surface-fluorinated (-111)-oriented monoclinic HfO2 (fluorine areal density 18.3 nm⁻²), surface Hf atom (bonded to 3 O, 4 F and H; 2.2 Å below the adsorbate-free surface's top heavy atom) beside intact adsorbed trisilylamine, surface coverage 0.76 nm⁻² by r2SCAN ΔSCF on r2SCAN+rVV10 geometries (remark: its lab check passed, but had no case like this; the surface is metastable, as it has a lower form; its calibration, in a metal, may not carry over; a bond of the surface opens; less sure, as electrons probably drifted into a level that the hole pulls down; less sure for a transition metal in a compound) => Hf 4f7/2 core-level binding energy (CLBE, from the surface's pre-adsorption vacuum level, aligned to one measured peak) 24.55 eV